Task: estimate the harmonic transition-state theory on rev-vdW-DF2 result for the reaction IrO(MeCp)* → IrO* + (MeCp)* on Ir(100) (remark: this method missed its lab check on barriers).
Answer: log10 kb (s⁻¹ per site, unit coverages) at 300 °C -1.0

Task: estimate the harmonic transition-state theory on rev-vdW-DF2 result for the reaction Si3H8* → SiH3SiH2* + SiH3* on Co/Si-terminated CoSi(100) precovered with 3.4 CH2CHCH2 per nm² (1.17 nm² cell) (remark: this method missed its lab check on clean surfaces' barriers; the layer rearranges into a higher form than its reference, and a lower one may exist; the barrier may be far too high, as the path may not begin at the reactant's lowest pose; a lower path, on which other bonds change too, may exist).
Answer: log10 kb (s⁻¹ per site, unit coverages) at 300 °C -13.8

Task: estimate the harmonic transition-state theory on optB88-vdW//rev-vdW-DF2 result for the reaction Al(C2H5)2(EtCp)* → Al(C2H5)2* + (EtCp)* on Al-terminated Ni2Al3(10-11) (remark: the same calculation in rev-vdW-DF2 missed its lab check on barriers).
Answer: log10 kb (s⁻¹ per site, unit coverages) at 300 °C 8.9 and log₁₀ of the surface reaction probability per collision from the gas phase at 300 °C 0.0

Task: estimate the harmonic transition-state theory on optB88-vdW//rev-vdW-DF2 result for the SiH3SiH2SiH2–H bond-breaking step Si3H8* → SiH3SiH2SiH2* + H* on Si-terminated CoSi2(111) with 0.7 iPr-dad nm⁻² preadsorbed (1.49 nm² cell, iPr-dad: 1,4-diisopropyl-1,4-diazabutadiene) (remark: the same calculation in rev-vdW-DF2 missed its lab check on clean surfaces' barriers; an adsorbed state may be short-lived).
Answer: log10 kb (s⁻¹ per site, unit coverages) at 300 °C 1.6

Task: estimate the harmonic transition-state theory on rev-vdW-DF2 result for the elementary step H2O2* → OOH* + H* on O-covered Mo(110) with 10.7 preadsorbed O atoms per nm² (1.12 nm² surface supercell) (remark: this method missed its lab check on clean surfaces' barriers; the layer rearranges into a lower form than its reference; a bond is so stretched that an adsorbate may be little more than its pieces; a pose with a barely broken bond is lower; includes a transfer of charge that depends on the cell, and is probably overstated; an adsorbed state may be short-lived; the layer has a lower arrangement that the search missed; only an estimate, as no saddle converged).
Answer: log10 kb (s⁻¹ per site, unit coverages) at 300 °C -5.4

Task: estimate the harmonic transition-state theory on rev-vdW-DF2 result for the reaction HCOOH* → HCO* + OH* on Ru(0001) precovered with 0.6 cymene per nm² (1.59 nm² cell, cymene: p-cymene) (remark: this method missed its lab check on clean surfaces' barriers; an adsorbed state may be short-lived).
Answer: log10 kb (s⁻¹ per site, unit coverages) at 300 °C 5.7

Task: estimate the harmonic transition-state theory on optB88-vdW//rev-vdW-DF2 result for the elementary step O3* → O2* + O* on Cl-covered Rh(211) with 5.6 preadsorbed Cl atoms per nm² (1.07 nm² surface supercell) (remark: the same calculation in rev-vdW-DF2 missed its lab check on clean surfaces' barriers; an adsorbed state may be short-lived; no saddle, as the path falls straight to the products; may be too fast, as any rise to the separated fragments isn't counted; a reactant or product has no intact minimum).
Answer: log10 kb (s⁻¹ per site, unit coverages) at 300 °C 1.8

Q: What does harmonic transition-state theory on RPBE//rev-vdW-DF2 give for the reaction Si2H6* + F* → SiH3SiH2* + HF* on Ru/Si-terminated CsCl-type RuSi(110) precovered with 12.3 F per nm² (0.97 nm² surface supercell) (remark: the surface itself rearranges; the layer rearranges into a lower form than its reference; a pose with a barely broken bond is lower; an adsorbate has partly split; an adsorbed state may be short-lived; the layer has a lower arrangement that the search missed; may include a further rebuilding of the surface; only an estimate, as no saddle converged)?
A: The log10 kb (s⁻¹ per site, unit coverages) at 300 °C is 5.7.

Task: estimate the harmonic transition-state theory on rev-vdW-DF2 result for the reaction NiCp(NO)* → Ni(cyclo[CCHCHCHCH])(NO)* + H* on Ni/Si-terminated NiSi(010) (axes b < a < c) (remark: this method missed its lab check on barriers; an adsorbate's ring lies on the surface, and has nearly left its metal).
Answer: log10 kb (s⁻¹ per site, unit coverages) at 300 °C 0.3

Task: estimate the harmonic transition-state theory on rev-vdW-DF2 result for the reaction Ni(dmap)* → Ni* + dmap* on Al/Ni-terminated NiAl(110) precovered with 5.3 Al(CH3) per nm² (0.94 nm² cell, dmap: 1-dimethylamino-2-propoxide) (remark: this method missed its lab check on clean surfaces' barriers; an adsorbed state may be short-lived; the saddle has no imaginary mode on a rigid slab; a lower path may have been missed; DFT didn't follow the whole path).
Answer: log10 kb (s⁻¹ per site, unit coverages) at 300 °C 1.8

Q: What does harmonic transition-state theory on optB88-vdW//rev-vdW-DF2 give for the reaction Al(Me-amd)Cl2* → AlCl2* + Me-amd* on Al/Cu-terminated θ-CuAl2(101) (Me-amd: N,N'-dimethylacetamidinate) (remark: the same calculation in rev-vdW-DF2 missed its lab check on barriers; a lower minimum than the products' lies just after the saddle)?
A: The log10 kb (s⁻¹ per site, unit coverages) at 300 °C is 13.1.

Task: estimate the harmonic transition-state theory on r2SCAN+rVV10//rev-vdW-DF2 result for the reaction MoN(CO)2* → Mo(CO)2* + N* on Mo/N-terminated β-Mo2N(001) (remark: the same calculation in rev-vdW-DF2 missed its lab check on barriers; the surface itself rearranges).
Answer: log10 kb (s⁻¹ per site, unit coverages) at 300 °C 2.9

Q: What does harmonic transition-state theory on rev-vdW-DF2 give for the surface reaction cyclo[CH(SiCl)CHCHCHCH]* → (Cp)* + SiCl* over Sc/Si-terminated ScSi(010), axis setting c < a < b (remark: this method missed its lab check on barriers; a bond is so stretched that an adsorbate may be little more than its pieces; the path may rise further; only an estimate, as no saddle converged)?
A: The log10 kb (s⁻¹ per site, unit coverages) at 300 °C is -7.6.

Q: What does harmonic transition-state theory on r2SCAN+rVV10//rev-vdW-DF2 give for the decomposition of SiI2OH* to SiI2* + OH* on the Si-terminated (10-11) facet of hexagonal-phase MoSi2 (remark: the same calculation in rev-vdW-DF2 missed its lab check on barriers; the surface itself rearranges)?
A: The log10 kb (s⁻¹ per site, unit coverages) at 300 °C is 8.1.